{"formula": "low-density non-crystalline InGaZnO4 (mass density 5.53 g/cm³)", "case": "O atom (bonded to 1 Ga and 2 Zn; to 1 Ga and 3 Zn without the defect; 3.54 Å from the defect) at an O vacancy (charge +2; the missing O was bonded to 1 Ga and 3 Zn; nearest metals Ga at 2.3 Å, Zn at 2.6 Å, Zn at 3.1 Å, Zn at 3.5 Å and Ga at 3.6 Å)", "xc": "r²SCAN", "remark": "not checked against measurements; a learned potential made the glass; without the cell's charged background, about 0.2 eV higher per unit of positive charge; with the core hole its sign may differ", "O 1s BE shift (initial state only) vs. mean O BE of the defect-free film [eV]": -0.93, "O 1s binding energy shift in the initial-state approximation, relative to the same atom without the defect [eV]": -0.46}